First-principles data

compound, symmetry, case, method, remark, result
IrNi2, I4/mmm, -, DFT-HSE06, -, density of states within about 0.4 eV of the Fermi level 0.893 states/eV per atom; shear modulus (Hill average) 109.7 GPa; Young's modulus (Hill average) 289.1 GPa; elastic constant C11 376.4 GPa; elastic constant C12 217.8 GPa; elastic constant C13 234.6 GPa
Cd5S3Te2, Imm2, "(100) surface, 8.6 Å film", HISS, -, calculated smallest direct gap 2.796 eV
RuCo2Ni2Al5, P4mm, -, DFT-PBEsol, -, lowest optical phonon at the zone centre (negative if imaginary) 96.38 cm⁻¹
WCo5Al4, P4/mmm, -, DFT-PBEsol, -, elastic constant C33 323.2 GPa; elastic constant C44 165.9 GPa; Poisson's ratio (Hill average) 0.247; longitudinal speed of sound in a polycrystal 6.800 km/s; transverse speed of sound in a polycrystal 3.940 km/s; elastic Debye temperature 576.9 K
MgBi2Te4, R-3m, -, PET-OMat-S+D3(BJ) (machine-learned potential), -, volume 31.2 Å³ per atom
BaNiPtP3, P21/c, -, DFT-PBEsol, -, density 6.422 g/cm³; mean distance to the nearest neighbour 2.364 Å; lattice constant a 8.097 Å; lattice constant b 5.654 Å; lattice constant c 11.38 Å; β of the conventional cell 106.0 °
Zr3S2Se4, -, free-standing 2D crystal, DFT-PBEsol, -, ionization energy 5.68 eV
NiCu2In, P4/mmm, "Sn replacing In, 1 out of 8", DFT-r2SCAN, -, lattice constant a 3.702 Å; lattice constant c 3.899 Å; mean distance from the doped site to its 12 nearest neighbours 2.659 Å; change in volume per atom 0.096 %
FeIr3Rh12, P4/mmm, -, DFT-PBEsol, -, net spin moment of the cell 3.355 μB; largest spin moment on one atom 2.874 μB
Ba8RhAu2Cu, P2/m, -, rMS-RPBEl, -, density of states within about 0.4 eV of the Fermi level 0.719 states/eV per atom
Nb2MoCN2, P3m1, "neutral antisite N on the C sublattice, 24-atom supercell, referenced to the pure elements", DFT-HSE06, doubtful: it includes the strain energy of another functional's geometry, formation energy -0.88 eV
Ta4Mo3, R-3m, -, EAM (force field), -, shear modulus (Hill average) 86.91 GPa; Young's modulus (Hill average) 229.7 GPa; elastic constant C11 339.1 GPa; elastic constant C12 160.3 GPa; elastic constant C13 146.7 GPa; elastic constant C33 343.9 GPa